Calculated properties

compound  space group  method  remark  formation energy [eV/atom]
Ta3WC4  Pmmm  revTPSS  doubtful: it includes the strain energy of another functional's geometry  -0.5
La2Pd3IrSn4  P4mm  PET-MAD-S 1.6 (machine-learned potential)  -  -0.8